* (010) wolframite InNbO4 surface, film thickness 11.6 Å: r2SCAN+SOC surface energy 0.90 J/m²
* CsH6AsC2Se2 [C2/c, #15]: HSE06 hybrid DFT lattice constant a 10.14 Å, lattice constant b 10.22 Å, lattice constant c 9.928 Å
* Ba2CaFeO6 [Fm-3m, #225]: MACE-MPA-0 (machine-learned potential) bulk modulus 94 GPa
* KHI2 [I4/mcm, #140]: DFT-LDA volume 30.6 Å³ per atom
* CaIrO3-type NaNiF3: HSEsol (remark: not the ground state) calculated widest gap near the Fermi level 5.825 eV, calculated gap between filled and empty levels 5.825 eV, largest spin moment on one atom 1.779 μB; vs measured: NaNiF3 (orthorhombic, Pnma): ordered moment = 2 μB (for Ni, 4.2 K)
* HfZrIr6Ge8 [Cm, #8]: DFT-LDA density of states within about 0.4 eV of the Fermi level 0.474 states/eV per atom
* Ag2SnTiS4 [Pmn2_1, #31]: HSE06 hybrid DFT lattice constant a 9.033 Å, lattice constant b 6.726 Å, lattice constant c 6.431 Å, density 4.340 g/cm³, mean distance to the nearest neighbour 2.385 Å, shortest distance between two atoms 2.235 Å
* (10-10) Cu7Zn2 surface [P-62m, #189], film thickness 6.0 Å: GGA-PBEsol density of states within about 0.2 eV of the Fermi level 0.331 states/eV per atom